Simulation summary

| Compound | System | Functional | Remark | Change in ionisation energy from the bare film (from the bulk band edge, mean of both faces) [eV] |
|---|---|---|---|---|
| vacuum-separated ZrO2 (010) slab containing 6 cation planes and constructed from the nonpolar orthorhombic structure (space group Pbcn) | indexed in a 5.0 × 5.6 × 5.2 Å basis, double-sided H2O adsorption, 2 per side per 26 Å² cell | r2SCAN+rVV10 | not checked against measurements; the Pbcn crystal isn't quite a minimum; the bare film is only metastable; it may have no barrier to the lower form; sensitive to the arrangement of H; only metastable | 1.13 |
| unsupported (101) nanosheet comprising 8 cationic layers of orthorhombic Pca21-HfO2 | P ∥ c, 3 H2O(ads) per face, 36 Å² cell | r2SCAN+rVV10 | not checked against measurements; the bare film is only metastable; it may have no barrier to the lower form; sensitive to the arrangement of H; only metastable | -0.51 |